Compound & System & Theory & Remark & Result \\
\hline
Sn-substituted perovskite CaTiO3 (2 Sn on Ti sites per 8 formula units) & P21, one SQS, σij = 0 & r2SCAN+rVV10 & not checked against measurements & average distance from Ca to its bonded neighbors 2.453 Å; minimum bond length around Ca 2.294 Å; CN_eff(Ca) 7.4; largest calcium shift from the ideal position 0.30 Å; average distance from Sn to its bonded neighbors 2.039 Å; minimum bond length around Sn 2.019 Å \\
RP Ca2TiO4 & (001) thin film, -2% biaxial epitaxial strain, Pbca symmetry & r2SCAN+rVV10 & not checked against measurements & average distance from Ca to its bonded neighbors 2.434 Å; minimum bond length around Ca 2.279 Å; CN_eff(Ca) 6.4; largest calcium shift from the ideal position 0.14 Å; average distance from Ti to its bonded neighbors 1.932 Å; minimum bond length around Ti 1.909 Å \\
perovskite SrTiO3 with 3 Ca for Sr in 8 formula units & one quasi-random cell, stress-free, space group Pm & r2SCAN+rVV10 & not checked against measurements & average distance from Ca to its bonded neighbors 2.574 Å; minimum bond length around Ca 2.413 Å; CN_eff(Ca) 9.1; largest calcium shift from the ideal position 0.23 Å; average distance from Sr to its bonded neighbors 2.679 Å; minimum bond length around Sr 2.484 Å \\
RP Ca2HfO4 & (001) thin film, -2% biaxial epitaxial strain, Pbca symmetry & r2SCAN+rVV10 & not checked against measurements & average distance from Ca to its bonded neighbors 2.340 Å; minimum bond length around Ca 2.251 Å; CN_eff(Ca) 5; largest calcium shift from the ideal position 0.32 Å; average distance from Hf to its bonded neighbors 2.067 Å; minimum bond length around Hf 2.057 Å \\
CaZrO3 in the ilmenite (FeTiO3-type) structure & R-3, stress-free & r2SCAN+rVV10 & not checked against measurements; the ilmenite-type cell's phonons weren't tested & average distance from Ca to its bonded neighbors 2.357 Å; CN_eff(Ca) 5.9; average distance from Zr to its bonded neighbors 2.102 Å; CN_eff(Zr) 5.8 \\
CaTiO3 perovskite & (001)-oriented film, in-plane lattice constants fixed to those of LaNiO3, space group P21/m & r2SCAN+rVV10 & not checked against measurements & average distance from Ca to its bonded neighbors 2.462 Å; minimum bond length around Ca 2.329 Å; CN_eff(Ca) 7.7; largest calcium shift from the ideal position 0.23 Å; average distance from Ti to its bonded neighbors 1.953 Å; minimum bond length around Ti 1.950 Å \\